Computed values

1. m-HfO2, C at an interstitial site, neutral, 1e20 defects/cm³, 300 K, relaxation-time approximation: r2SCAN + T-matrix and Boltzmann transport (remark: this method missed its lab check; the host's anharmonic force constants fit less well than usual; its structure depends on the supercell's size) phonon frequency at 50% cumulative lattice thermal conductivity 2.2 THz, phonon mean-free-path threshold below which 50% of heat conduction occurs 42 nm
2. [Fe(C2H6O7P2)(H2O)4] = [Fe(C2H5O7P2)(H2O)4]⁻ + H⁺ in aqueous solution, ligand, in any protonation state: 1-hydroxyethane-1,1-diphosphonate: PBE0-D3(BJ)/SMD//B3LYP-D4 with 12 explicit outer waters (remark: the same calculation in ωB97M-V/SMD missed its lab check; the method's mean absolute error on like measurements is 2.2 log units) pK_a at 25 °C 4.1
3. the reaction CH2C(O)CHC(CH2)O* → CH2C(O)CHC(CH)O* + H* on Rh(100): harmonic transition-state theory on rev-vdW-DF2 (remark: this method missed its lab check on barriers) lg(k_fwd/s⁻¹) at 200 °C 6.3, lg(k_fwd/s⁻¹) at 300 °C 7.6, lg(k_fwd/s⁻¹) at 400 °C 8.4, log10 of the reverse rate constant in s⁻¹ at 300 °C, per site at unit coverages 8.1
4. alpha-quartz SiO2, defect pair of O-site N and Li at an interstitial site, net spin 1 μB at charge -1 and 0 μB at charge -2, in a metastable form at charge -2: r2SCAN (remark: one charge is never the lowest (negative U); the pair isn't bound at some charges; one vibration describes it poorly; such values missed their lab check) electron–phonon coupling strength (Huang–Rhys factor) in charge state -1, from the geometry of charge state -2 75, effective vibrational energy ħΩ of the charge -1 state along the -1/-2 configuration coordinate 26 meV, effective vibrational energy ħΩ of the charge -2 state along the -1/-2 configuration coordinate 43 meV, luminescence band width at 0 K for capture of a hole by the defect with charge -2 0.73 eV
5. C (No. 227), Ag on a lattice site, net spin 2 μB at charge +1 and 3 μB at charge 0: HSE06 (remark: the spin is unsure) (+/0) CTL above the VBM 1.44 eV, (+/0) CTL below the CBM 3.85 eV
6. TiAlN2 (I41/amd), S trapped at a vacancy of Ti, S next to 2 N, one Al atom moved from its own site to a site of Ti: r2SCAN closest S-N contact 1.68 Å, S offset from the closest perfect-lattice Al position (a vacancy) 1.14 Å
7. planar-constrained hexagonal h-GaN with 16.7% of the cations replaced by Li and 16.7% by Ta, stress-free, one quasi-random Ga32Li8Ta8N48 cell: PBEsol (remark: the same calculation in HSE06 missed its lab check) calculated band gap Eg (counting any defect levels) 0.21 eV
8. SiO2/Si(001) interface with a Si dangling bond backed by two Si and one O (model 3), 0.7 Å into the Si from interface 2, total charge 0, reaction: Si-H + H′2 → Si-H′ + HH′: r2SCAN+rVV10 + transition-state theory with a kT/h prefactor (remark: one path at one site in one model; the same calculation in HSE06 missed its lab check) decadic logarithm of the forward rate constant in 1/s, corrected for zero-point energy, at 125 °C -4.7, decadic logarithm of the forward rate constant in 1/s, corrected for zero-point energy, at 400 °C 2.7